Computed values

Q: What does PBEsol on r2SCAN+rVV10 geometries give for a free-standing (010) film of 6 cation layers cut from polar orthorhombic (Pca21) Hf0.5Zr0.5O2 (polar axis c, Hf and Zr in alternate planes, 2×1 cell, bare, doped with 2 La for Hf and 1 O vacancy per 53 Å² cell, dopants in the outermost cation layer) (remark: the same calculation in r2SCAN+rVV10 missed its lab check; includes a lasting rearrangement of the host; the doped film is only metastable with the dopants in the middle)?
A: The segregation energy from the film's middle (negative if favorable) is -0.515 eV per La.